First-principles data

- SrAgCrTe3 in P21/m: LDA+U largest atomic spin magnetic moment 3.564 Bohr magnetons
- (110) Cs₂RuCl₆ surface in Fm3̄m, 10.7 Å slab: HISS largest atomic spin magnetic moment 1.652 Bohr magnetons